First-principles data

crystal; case; method; remark; result
the (11-21)[1-100] symmetric tilt grain boundary in hcp Ti; -; r²SCAN; "not checked against measurements; r2SCAN puts another bulk phase lower; a lower structure may exist; may depend on the cell's size"; W_sep 3.92 J/m2
the CsCl-type RhAl(110) / 14.3 O atoms per nm² / CsCl-type RhAl(110) junction; listed from the bottom up, close-packed rows parallel; RPBE; "the same calculation in r2SCAN missed its lab check; an idealized interface; the parted faces rebuild"; W_sep at the weakest cut 1.02 J/m2
(30-31) twin–matrix interface in WC-type WC; -; r²SCAN; not checked against measurements; W_sep 4.58 J/m2
the Σ79 (10 7 3)[-111] symmetric tilt grain boundary in fcc Cu; -; GGA-PBEsol; not checked against measurements; W_sep 2.91 J/m2